Calculated properties

Formula & Symmetry & System & Theory & Energy change ΔE from the unstrained state at 0.8% average linear strain [meV/atom] & Energy change ΔE from the unstrained state at 2% average linear strain [meV/atom] & Energy change ΔE from the unstrained state at 4% average linear strain [meV/atom] & Energy change ΔE from the unstrained state at 6% average linear strain [meV/atom] & Energy change ΔE from the unstrained state at 8% average linear strain [meV/atom] & Energy change ΔE from the unstrained state at 10% average linear strain [meV/atom] \\
\hline
cubic elemental silicon & Fd$\bar{3}$m, #227 & in hydrostatic tension & DFT-r2SCAN & 3.5 & 20.7 & 77.6 & 163.6 & 272.7 & 399.5 \\